Within EAM (force field), PdCo₄ [C2/m] is found to have a shear modulus (Hill average) of 53.38 GPa, a Young's modulus (Hill average) of 145.3 GPa, a Poisson's ratio (Hill average) of 0.361, a longitudinal speed of sound in a polycrystal of 5.103 km/s, a transverse speed of sound in a polycrystal of 2.379 km/s and an elastic Debye temperature of 347.9 K.

ZrRh2Cu [I4/mmm] was studied in SevenNet-0 (machine-learned potential), where its elastic constant C44 equals 47.92 GPa, its Poisson's ratio (Hill average) equals 0.457, its longitudinal speed of sound in a polycrystal equals 4.800 km/s, its transverse speed of sound in a polycrystal equals 1.351 km/s and its elastic Debye temperature equals 184.3 K.

Within r2SCAN, VRuCoPd [Pmmm] is found to have a bulk modulus of 262 GPa.

RbCaH₃ [Pm3̄m] ((001)-plane biaxial strain: +0.8%) was studied in LDA (remark: doubtful), where its hole mass (harmonic mean over directions) equals 1.448 m_e.